Relaxed structures from a DFT study of a P vacancy near the interface of Al2O3 on In-terminated InP(001)

They can include metastable forms and reference structures, such as a clean host or a free molecule. Learned potentials proposed many of the starting structures, and made any amorphous part.

A periodic cell (Al116H4In112O196P95, charge -1), relaxed in HSE06:
523
Lattice="11.8136 11.8136 0 -11.8136 11.8136 0 0.3338 0.4991 31.6408" pbc="T T T"
In -5.372 5.729 0.014
In -5.378 17.535 0.032
O -3.927 10.845 0.105
O 7.892 10.806 0.117
In -11.317 11.91 0.113
In 0.503 11.961 0.1
In -2.826 3.072 0.154
In 2.743 3.307 0.235
In -0.354 6.371 0.197
In -2.829 14.897 0.188
In -0.333 18.118 0.186
In 2.737 15.145 0.267
In 6.092 11.836 0.45
In -5.729 11.855 0.451
In 8.925 9.207 0.936
In -8.888 9.084 0.999
In 2.934 9.11 0.994
In -2.866 9.289 0.955
P 4.491 4.757 1.559
P 4.549 16.559 1.567
P -1.527 4.67 1.7
P -4.402 13.608 1.733
P 7.46 13.566 1.711
P -1.521 16.47 1.738
P 1.524 1.701 1.826
P -4.471 7.511 1.77
P 7.346 7.454 1.822
P 1.334 7.463 1.856
P -1.197 10.87 1.949
P 1.517 13.547 1.856
P 1.372 19.204 1.861
P -7.269 10.634 2.04
P -1.141 22.479 1.96
P 4.557 10.636 2.051
In 5.945 15.076 3.139
In -0.005 3.196 3.188
In 3.024 6.083 3.207
In 8.991 12.072 3.225
In -5.948 15.091 3.156
In 3.096 17.885 3.233
In -2.958 6.115 3.267
In 0.039 9.164 3.346
In -2.836 12.26 3.348
In -0.004 15.025 3.272
In -2.943 17.885 3.349
In -5.815 9.016 3.369
In 5.978 8.975 3.373
In -8.866 12.118 3.389
In 2.983 12.16 3.387
In 0.034 20.767 3.454
P -4.41 4.646 4.743
P 1.52 4.629 4.685
P -1.457 7.616 4.727
P 7.541 10.507 4.698
P -4.313 10.61 4.706
P -7.316 13.588 4.739
P 4.615 13.556 4.721
P 1.621 16.412 4.695
P -1.439 1.758 4.753
P -7.356 7.596 4.781
P 4.35 7.623 4.755
P -10.267 10.523 4.808
P 1.521 10.631 4.814
P -4.5 16.465 4.756
P -1.353 19.155 4.943
P -1.537 13.824 4.96
In 0.022 0.216 6.202
In -2.919 3.196 6.227
In 2.977 3.191 6.22
In -5.847 6.134 6.235
In 0.061 6.142 6.166
In 5.863 6.163 6.188
In 8.955 8.986 6.21
In -2.882 9.133 6.218
In 6.044 11.996 6.17
In -5.832 12.069 6.179
In 0.002 12.175 6.203
In 3.092 14.966 6.183
In -8.788 9.087 6.278
In 2.968 9.143 6.27
In 0.197 17.563 6.534
In -3.037 15.387 6.59
P 1.506 1.693 7.679
P -1.419 4.679 7.673
P 4.438 4.66 7.7
P -4.367 7.648 7.68
P 1.496 7.624 7.691
P 7.37 7.604 7.653
P 10.388 10.522 7.677
P -7.301 10.595 7.691
P -1.426 10.63 7.679
P 4.516 10.588 7.68
P -4.43 13.536 7.718
P 1.588 13.546 7.66
P 7.455 13.497 7.695
P 4.499 16.479 7.704
P 1.573 19.404 7.718
In 0.173 15.406 8.749
In -3.023 17.565 8.752
In -2.881 6.171 9.144
In 0.028 9.131 9.14
In 3.025 12.068 9.143
In 0.036 3.178 9.151
In 2.976 6.141 9.156
In -5.809 9.145 9.167
In 5.949 9.078 9.156
In -8.852 12.009 9.154
In 8.928 12.004 9.152
In -2.862 12.146 9.164
In -5.938 14.96 9.195
In 5.98 14.999 9.153
In 3.08 17.995 9.202
In 0.001 20.804 9.152
P -1.309 13.758 10.413
P -1.53 19.185 10.42
P -4.35 4.683 10.618
P 1.485 4.683 10.633
P -1.418 7.639 10.641
P 4.46 7.605 10.632
P 7.449 10.528 10.627
P -4.33 10.626 10.632
P 1.504 10.616 10.605
P 4.505 13.528 10.63
P 10.397 13.494 10.634
P -4.442 16.469 10.609
P 1.568 16.524 10.619
P 1.464 22.334 10.612
P -7.249 7.642 10.659
P -7.412 13.494 10.656
In 2.945 9.085 12.043
In 0.029 12.189 12.001
In -2.863 15.034 11.996
In -2.892 20.74 11.976
In -2.874 3.203 12.076
In 2.946 3.197 12.092
In 5.953 6.137 12.114
In -5.789 6.155 12.139
In 0.036 6.155 12.136
In -2.893 9.118 12.104
In 11.844 11.999 12.133
In -5.836 12.083 12.088
In 6.001 12.054 12.079
In 3.012 15.027 12.063
In 0.019 17.949 12.054
In 2.967 20.871 12.05
P -7.355 10.547 13.464
P 4.46 10.546 13.457
P 10.318 10.461 13.528
P -1.433 10.642 13.53
P -4.338 13.599 13.516
P 7.467 13.564 13.548
P 1.471 1.749 13.583
P -1.42 4.649 13.616
P 4.452 4.645 13.569
P -4.295 7.611 13.637
P 7.483 7.561 13.606
P 1.507 7.653 13.61
P 1.507 13.611 13.555
P -1.422 16.461 13.581
P 4.507 16.469 13.564
P 1.494 19.43 13.575
In -5.834 9.172 14.949
In 5.984 9.154 14.928
In -8.789 12.052 14.903
In 3.024 12.067 14.88
In 2.982 6.116 15.03
In 8.91 12.042 14.997
In -2.906 12.117 15.016
In -5.868 14.989 15.03
In 2.992 17.922 15.002
In 0.01 3.182 15.149
In -0.052 9.095 15.057
In 0.022 15.025 15.125
In 5.956 14.985 15.053
In -2.862 17.874 15.131
In -0.052 20.832 15.073
In -2.846 6.092 15.157
P 4.598 7.581 16.417
P -4.542 10.783 16.439
P 1.409 10.759 16.366
P 7.265 10.751 16.44
P -7.173 13.289 16.433
P 4.638 13.284 16.433
P 4.595 19.391 16.413
P 1.391 22.543 16.358
P 1.544 4.688 16.58
P 10.38 13.425 16.599
P -1.422 13.478 16.61
P -4.396 16.389 16.613
P 7.436 16.395 16.62
P 1.562 16.507 16.57
P -1.307 7.491 16.697
P -1.326 19.254 16.706
In 2.951 9.111 17.423
In 2.945 20.911 17.425
In -3.018 9.12 17.507
In 8.798 9.097 17.512
In -8.78 14.74 17.643
In 3.038 14.742 17.642
In -5.508 6.429 17.947
In 6.303 6.424 17.948
In 0.298 0.443 18.147
In 0.292 12.276 18.146
In -3 14.785 18.133
In 8.819 14.758 18.121
In 0.474 6.161 18.448
O 1.489 7.943 18.359
In 6.03 12.145 18.442
In -5.781 12.155 18.444
In 0.463 17.965 18.437
O 1.48 19.747 18.36
O -4.533 8.104 18.574
O 7.281 8.093 18.584
O 1.484 2.026 18.767
O 1.49 13.847 18.769
O -4.063 13.208 19.137
O 7.745 13.198 19.137
O -7.413 15.115 19.156
O 4.407 15.115 19.155
H -2.202 3.977 19.256
O -9.127 10.111 19.294
O 2.693 10.116 19.297
O -3.194 10.212 19.338
O 8.62 10.205 19.335
H -2.241 15.837 19.275
O 3.333 5.967 19.678
Al 1.316 8.991 19.744
O 3.34 17.78 19.675
Al 1.308 20.796 19.744
O -6.183 10.243 19.802
O 5.633 10.242 19.803
O -7.507 12.476 19.751
O 4.31 12.475 19.754
O 0.659 4.582 19.9
Al -4.685 9.278 19.903
Al 7.129 9.275 19.905
O 0.658 16.399 19.897
O 6.032 17.625 19.949
Al 4.553 4.803 20.002
O -0.382 9.343 20.014
Al 4.56 16.617 20
O -5.788 17.623 19.951
O -0.389 21.155 20.013
O -0.317 11.79 20.061
O 11.495 11.787 20.063
Al 1.089 2.906 20.233
Al 1.092 14.725 20.232
Al -1.73 10.636 20.314
Al 10.08 10.634 20.314
Al -7.848 10.825 20.313
Al 3.97 10.826 20.319
O -0.125 6.926 20.613
O -0.126 18.743 20.618
Al -7.467 14.027 20.742
Al 4.35 14.028 20.741
Al -3.884 13.221 20.949
O -0.43 2.451 21.015
Al 7.928 13.219 20.95
O -0.429 14.267 21.01
O 2.238 8.308 21.103
O -5.596 13.981 21.119
O 6.219 13.981 21.122
Al 3.041 18.593 21.148
O 2.238 20.119 21.101
O 2.558 2.913 21.228
Al 3.039 6.78 21.152
O 2.561 14.729 21.226
O -2.319 12.245 21.326
O 9.491 12.243 21.325
Al 0.391 5.477 21.387
O -4.688 8.21 21.368
O 7.122 8.21 21.372
Al 0.392 17.294 21.385
Al -5.654 6.693 21.524
Al 6.156 6.693 21.525
Al -0.869 8.322 21.496
Al -0.874 20.135 21.498
O -2.276 9.516 21.586
O -7.103 15.809 21.588
O 4.714 15.81 21.586
O -2.282 21.33 21.59
O -3.313 14.856 21.693
O 8.501 14.855 21.693
Al -0.47 12.589 21.777
Al 11.341 12.586 21.776
O -8.666 10.633 21.976
O 3.151 10.632 21.981
Al -1.589 3.236 22.14
O 2.055 5.624 22.133
O 4.497 6.884 22.136
O 7.27 11.95 22.141
O -4.541 11.951 22.137
Al -1.589 15.05 22.136
Al -5.156 15.469 22.12
Al 6.661 15.469 22.123
O 2.057 17.437 22.129
O 4.5 18.696 22.133
O -7.571 12.963 22.338
O 4.243 12.965 22.341
O -0.938 4.872 22.4
O -0.937 16.686 22.398
O -10.612 12.699 22.547
O 1.204 12.7 22.546
O -4.937 17.235 22.543
O 6.879 17.236 22.544
Al 3.017 4.056 22.593
O -1.981 7.37 22.633
Al 2.127 9.239 22.626
Al 3.02 15.87 22.589
O -1.986 19.184 22.634
Al 2.127 21.052 22.621
Al -3.375 8.548 22.667
O 0.31 9.029 22.686
Al -3.38 20.361 22.671
O 0.309 20.843 22.685
Al -5.896 12.87 22.809
Al 5.917 12.87 22.813
Al -2.894 11.509 23.002
Al 8.917 11.506 23.003
Al -8.996 12.118 22.991
Al 2.819 12.118 22.993
O -0.997 11.441 23.185
O 10.814 11.44 23.184
O -0.885 2.295 23.465
O -0.882 14.106 23.459
O -5.353 14.47 23.565
O 6.461 14.47 23.569
Al -1.616 6.006 23.653
Al -1.617 17.818 23.651
O 1.567 3.703 23.772
O 2.85 8.084 23.785
O -3.306 9.966 23.84
O 8.503 9.964 23.845
O 1.57 15.516 23.767
O 2.853 19.898 23.779
O 4.098 4.734 23.874
O 4.103 16.544 23.872
Al 0.978 2.018 23.954
Al 3.775 6.545 23.976
O -4.244 7.694 24.016
O 7.562 7.692 24.02
Al -0.08 10.203 23.974
Al 0.981 13.832 23.954
Al 3.78 18.358 23.973
Al -0.079 22.018 23.973
Al -4.64 6.005 24.243
O 1.75 10.31 24.23
O -3.029 12.908 24.157
O 8.784 12.904 24.161
Al -4.637 17.815 24.242
O 1.751 22.125 24.227
O -2.938 5.185 24.451
O -9.069 13.022 24.541
O 2.745 13.018 24.544
O -2.939 16.997 24.45
O -0.148 6.337 24.609
O -5.706 12.234 24.584
O 6.105 12.233 24.589
O -0.147 18.152 24.602
Al -4.532 13.537 24.791
Al 7.282 13.535 24.795
Al 1.134 5.083 24.877
O 5.264 6.83 24.872
Al 1.135 16.899 24.868
O 5.273 18.65 24.859
Al -1.582 13.458 25.116
Al 10.23 13.456 25.12
Al 2.36 8.951 25.249
Al 2.362 20.765 25.242
Al -3.676 8.953 25.281
Al 8.133 8.95 25.284
O 0.202 1.41 25.419
O 2.566 5.937 25.393
O -0.853 9.562 25.416
O 0.204 13.232 25.419
Al -6.838 16.376 25.4
Al 4.982 16.358 25.392
O -5.093 16.568 25.416
O 6.723 16.567 25.415
O 2.568 17.751 25.382
O -0.853 21.377 25.416
O -5.489 9.567 25.585
O 6.321 9.563 25.593
O -2.408 7.586 25.761
O -2.409 19.398 25.757
Al -3.357 4.131 25.912
Al -0.493 7.755 25.882
Al -3.361 15.943 25.912
Al -0.493 19.57 25.876
O -1.656 3.323 25.998
O -1.657 15.138 25.992
Al -6.441 8.163 26.05
Al 5.369 8.159 26.061
Al -5.769 11.244 26.064
Al 6.044 11.242 26.069
Al -8.166 13.208 26.063
Al 3.646 13.201 26.067
O -7.26 14.783 26.137
O 4.559 14.772 26.137
O -4.037 14.305 26.233
O 7.78 14.306 26.235
O 1.204 8.306 26.383
O 3.688 8.741 26.366
O 1.206 20.119 26.376
O 3.692 20.554 26.357
O 0.996 4.276 26.463
O -2.125 12.284 26.501
O 9.688 12.281 26.507
O 0.997 16.091 26.454
O -7.278 11.822 26.741
O 4.535 11.819 26.75
O -3.259 9.728 26.883
O 8.555 9.722 26.888
Al -1.581 10.523 26.887
Al 10.233 10.519 26.89
Al 0.713 0.974 27.005
O 4.455 5.325 27.025
Al 0.712 12.792 27.007
O 4.46 17.133 27.01
Al 2.579 16.896 27.143
Al 2.572 5.086 27.159
O -0.758 6.543 27.221
O -5.29 7.459 27.249
O -0.756 18.353 27.21
Al -2.52 18.46 27.243
Al -0.44 3.591 27.26
Al -2.523 6.654 27.25
O 6.521 7.455 27.259
O 0.211 11.18 27.255
O -9.46 13.247 27.309
O 2.353 13.248 27.315
Al -0.44 15.407 27.252
O 0.21 22.99 27.261
O -3.212 5.06 27.447
O -4.913 12.088 27.417
O 6.9 12.089 27.42
O -3.213 16.869 27.447
Al -3.428 13.111 27.598
Al 8.386 13.11 27.605
Al 2.565 19.896 27.745
Al 2.558 8.086 27.755
Al -7.044 15.456 27.9
Al 4.773 15.457 27.897
O -0.306 1.992 28.057
O 1.882 6.428 28.125
O -0.309 13.813 28.055
O 1.894 18.238 28.107
Al -4.189 8.876 28.244
Al 5.516 6.328 28.281
Al 7.631 8.866 28.251
Al 5.519 18.143 28.268
O 3.033 3.79 28.377
O -1.033 9.44 28.425
O 3.035 15.605 28.368
O -1.028 21.239 28.424
O 4.118 7.548 28.548
Al -6.456 12.168 28.542
Al 5.361 12.174 28.549
O 4.122 19.357 28.538
Al 0.23 6.138 28.588
O -5.761 9.689 28.62
O 6.064 9.683 28.634
O -6.965 13.885 28.629
O 4.853 13.891 28.638
O 6.118 16.446 28.645
Al 0.244 17.951 28.569
O -3.006 7.494 28.665
O -3.298 14.505 28.749
O -5.695 16.443 28.652
O -3.001 19.292 28.662
O -0.164 4.429 28.836
Al 0.374 10.38 28.791
O 8.508 14.505 28.753
O -0.16 16.247 28.827
Al 0.381 22.178 28.788
O 1.964 9.533 28.861
Al -8.781 13.728 28.944
Al 3.033 13.739 28.947
Al -3.968 16.078 28.925
Al 7.844 16.08 28.918
O 1.973 21.337 28.853
O 9.191 12.149 29.06
O -2.624 12.151 29.052
O -8.149 11.937 29.332
O 3.665 11.948 29.339
Al 10.654 13.034 29.437
Al -1.172 13.051 29.437
Al -6.668 8.554 29.565
Al 5.144 8.556 29.573
Al -1.843 8.434 29.683
O -3.373 9.566 29.741
O 8.457 9.552 29.744
Al -1.829 20.217 29.679
O -0.402 7.106 29.838
O -0.358 18.923 29.825
O -5.731 7.092 29.938
O -0.048 11.72 29.926
O -0.047 23.512 29.931
O 6.075 7.089 29.955
Al -8.809 10.497 29.968
Al 2.995 10.511 29.971
Al -3.795 11.227 29.994
Al 8.029 11.211 30.001
O -5.394 12.04 30.036
O 6.431 12.032 30.038
O 1.709 2.132 30.143
O 1.706 13.964 30.148
Al 0.556 3.484 30.189
Al 0.549 15.313 30.189
O -3.719 4.838 30.628
O -3.725 16.646 30.639
O -0.93 2.492 30.732
O -7.67 9.362 30.714
O 4.138 9.376 30.712
O -0.936 14.323 30.734
H -7.558 14.808 30.882
H 4.225 14.844 30.876
O 1.275 4.718 31.21
O 1.265 16.555 31.21
O -1.435 8.539 31.428
O -9.71 10.827 31.431
O 2.1 10.857 31.436
O -1.469 20.254 31.429
